Calculated properties

r2SCAN+rVV10 run on rhombohedral barium bismuth oxide (R-3, No. 148), (11-20) face, 12.4 Å film finished: electron affinity (EA) = 4.24 eV
DFT (r2SCAN) run on SrMg2F6 (P-31m), (10-11) surface, 13.6 Å film finished: electron affinity (EA) = 1.36 eV
hybrid DFT (HSE06) run on indium(III) arsenate (InAsO4) (I4_1/amd, No. 141), (110) face, 9.7 Å film finished: electron affinity (EA) = 5.41 eV
HLE17 run on BeZn2SSe2 (Imm2, No. 44), (100) face, 7.6 Å film finished: electron affinity (EA) = 4.10 eV
hybrid DFT (HSE06) run on zinc metasilicate (ZnSiO3) (R3m, No. 160), (11-20) face, 6.3 Å film finished: electron affinity (EA) = 2.88 eV
sX-LDA run on sodium cyanamide (Na2CN2) (C2/m, No. 12), (100) face, 7.1 Å film finished: electron affinity (EA) = 1.95 eV
r2SCAN+D3(BJ)-ATM run on NaLiCuF6 (P312, No. 149), (11-20) face, 7.5 Å film finished: electron affinity (EA) = 7.93 eV
HSEsol run on CsAuH3 (I4/mmm), (100) surface, 9.3 Å film finished: electron affinity (EA) = 1.94 eV
DFT (PBEsol) run on CsMgInAs2 (C2/m), (010) surface, 8.8 Å film finished: electron affinity (EA) = 3.11 eV
LDA+U run on ordered Zr0.5Ti0.5O2 (P-42_1m, No. 113), (100) face, 4.7 Å film finished: electron affinity (EA) = 4.17 eV
BLYP+D3 run on LiCl2 (P-1, No. 2), (100) face, 14.0 Å film finished: electron affinity (EA) = 4.06 eV
DFT (PBEsol) run on ordered CdS0.2Te0.8 (I-4m2, No. 119), (100) face, 9.0 Å film finished: electron affinity (EA) = 4.05 eV
DFT (PBEsol) run on NiGaF6 (R-3), (10-10) surface, 4.2 Å film finished: electron affinity (EA) = 8.57 eV
HSE12s run on Cs2MoOCl5 (I4mm), (100) surface, 7.2 Å film finished: electron affinity (EA) = 3.90 eV
DFT (r2SCAN) run on InGa3P3As (R3m), (11-20) surface, 5.9 Å film finished: electron affinity (EA) = 4.79 eV
BEEF-vdW run on BiSb2GaTe6 (Cm, No. 8), isolated sheet, 1 layer finished: electron affinity (EA) = 4.55 eV
r2SCAN+D3(BJ) run on perovskite bismuth indate (Pna2_1, No. 33), (010) face, 8.4 Å film finished: electron affinity (EA) = 2.90 eV
hybrid DFT (HSE06) run on In5PAsSb3 (Imm2), (010) surface, 4.5 Å film finished: electron affinity (EA) = 3.72 eV
r2SCAN+D3(BJ) run on MgMn2O8 (P-3m1, No. 164), isolated sheet, 2 layers finished: electron affinity (EA) = 6.79 eV
hybrid DFT (HSE06) run on KHS (Pmc21), (110) surface, 4.1 Å film finished: electron affinity (EA) = 1.11 eV
r2SCAN+D3(BJ)-ATM run on MgCdSeTe (Cc, No. 9), (010) face, 17.6 Å film finished: electron affinity (EA) = 3.73 eV
WC run on Li2MgTiO4 (I-4m2), (100) surface, 8.1 Å film finished: electron affinity (EA) = 2.52 eV
sX-LDA run on RbKMgH4 (I4mm, No. 107), (100) face, 10.1 Å film finished: electron affinity (EA) = 1.06 eV
TASK run on In2Ga4Te3S3, sheet (remark: doubtful) finished: electron affinity (EA) = 3.53 eV
hybrid DFT (HSE06) run on AgAlSe2 (P42/m), (101) surface, 4.3 Å film finished: electron affinity (EA) = 3.13 eV
r2SCAN+rVV10 run on vanadium(IV) selenide (VSe2) (R3m, No. 160), isolated sheet, 1 layer finished: electron affinity (EA) = 5.25 eV
rVV10 run on PtSSe (R-3m, No. 166), isolated sheet, 2 layers finished: electron affinity (EA) = 5.24 eV
DFT-LDA run on Ge2Si (Cmc2_1, No. 36), (100) face, 11.8 Å film, hydrogen-capped finished: electron affinity (EA) = 3.44 eV
r2SCAN+D3(BJ) run on scandium oxide bromide (ScOBr) (Pmmn, No. 59), isolated sheet, 1 layer finished: electron affinity (EA) = 3.86 eV
r2SCAN+D3(BJ) run on ScTeI (Pmmn, No. 59), isolated sheet, 2 layers finished: electron affinity (EA) = 4.44 eV
hybrid DFT (HSE06) run on BaMgY2O5 (Immm, No. 71), (100) face, 3.8 Å film finished: electron affinity (EA) = 1.36 eV
HSE06+D3 run on ZnAs2F12 (P-1, No. 2), isolated sheet, 1 layer finished: electron affinity (EA) = 5.58 eV